Compound	System	Method	Remark	Calculated bandgap (counting any defect levels) [eV]
held-flat layered hexagonal Al<sub>0.67</sub>Sc<sub>0.33</sub>N with As on the anion site at 4.17% occupancy	zero stress, one Al<sub>32</sub>Sc<sub>16</sub>N<sub>46</sub>As<sub>2</sub> special quasirandom structure (SQS)	HSE06 on r²SCAN+rVV10 geometries	this method missed its lab check	2.3